Computed values

| formula | space group | case | functional | B0 [GPa] |
|---|---|---|---|---|
| SrLaZn2Si2 | C2/c | - | PET-OMat-S (machine-learned potential) | 62 |
| ordered Mg0.25Zn0.75Ni | P4/mmm | at the lattice parameters of MgPd4Zn3 | hybrid DFT (HSE06) | 52 |
| PdPt2SbTe | P21/m | - | PET-OMat-S (machine-learned potential) | 80 |
| Au2Ta | Immm | - | PET-OMat-S (machine-learned potential) | 187 |